First-principles data

monoclinic Zn$_3$Pt$_3$Ge$_2$ (space group Pm), biaxially strained by -2.4% in the (001) plane by GGA-PBEsol -> mean density of states in a window of roughly ±0.2 eV centred on E$_F$ 0.312 states/eV per atom, E$_{strain}$ 5.964 meV per atom, mean in-plane stress (negative in compression) -2.667 GPa
tetragonal ordered Zr$_{0.4}$Ti$_{0.6}$N (space group I4/mmm) by GGA-PBEsol -> mean density of states in a window of roughly ±0.2 eV centred on E$_F$ 0.412 states/eV per atom
face-centered cubic Pt by GGA-PBEsol -> mean density of states in a window of roughly ±0.2 eV centred on E$_F$ 1.798 states/eV per atom, Fermi velocity averaged over the Fermi surface 4.332 10⁵ m/s, G$_H$ 67.75 GPa, Young's modulus E in the Hill approximation 188.6 GPa, single-crystal elastic constant C11 360.8 GPa, single-crystal elastic constant C12 254.9 GPa; vs measured: shear modulus 60.8 GPa (fcc (A1)), Young's modulus 168 GPa (isotropic), C11 346.7 GPa (fcc, 298 K), C12 251 GPa (cubic, single crystal, 298 K)
monoclinic MoTaS$_4$ (space group Pm), biaxially strained by -2.4% in the (001) plane by LDA -> mean density of states in a window of roughly ±0.2 eV centred on E$_F$ 0.485 states/eV per atom
monoclinic Fe$_5$Mn (space group P2/m) by GGA-PBEsol -> mean density of states in a window of roughly ±0.2 eV centred on E$_F$ 1.039 states/eV per atom, spin polarization P close to the Fermi level 45.01 %, largest local spin magnetic moment μ$_{spin}$ 2.202 μB
hcp Y (space group P6$_3$/mmc), ε_[11$\bar{2}$0] = -0.75%, uniaxial by LDA -> mean density of states in a window of roughly ±0.2 eV centred on E$_F$ 1.903 states/eV per atom, Fermi velocity averaged over the Fermi surface 2.598 10⁵ m/s, E$_{strain}$ 0.327 meV per atom, uniaxial stress (tension positive) -0.491 GPa
orthorhombic VWC$_2$ (space group Pmm2) by GGA-PBEsol -> mean density of states in a window of roughly ±0.2 eV centred on E$_F$ 0.725 states/eV per atom, Fermi velocity averaged over the Fermi surface 3.023 10⁵ m/s
monoclinic HgPBr (space group Cm) by PBE+D4 -> mean density of states in a window of roughly ±0.2 eV centred on E$_F$ 0.119 states/eV per atom
orthorhombic NiPtCoW (space group Pmmm) by GGA-PBEsol -> mean density of states in a window of roughly ±0.2 eV centred on E$_F$ 1.318 states/eV per atom, Fermi velocity averaged over the Fermi surface 2.241 10⁵ m/s
orthorhombic ordered RuGe$_{0.5}$Si$_{0.5}$ (space group Pmc2$_1$), constrained to the Ni$_2$GeSi lattice by GGA-PBE -> mean density of states in a window of roughly ±0.2 eV centred on E$_F$ 0.711 states/eV per atom
orthorhombic ReW$_2$ (space group Fmmm) by GGA-PBEsol -> mean density of states in a window of roughly ±0.2 eV centred on E$_F$ 0.758 states/eV per atom, Fermi velocity averaged over the Fermi surface 6.738 10⁵ m/s
monoclinic Pt$_2$PdTiSi$_3$Ge (space group Pm), ε_[001] = -2.25%, uniaxial by SCAN -> mean density of states in a window of roughly ±0.2 eV centred on E$_F$ 0.461 states/eV per atom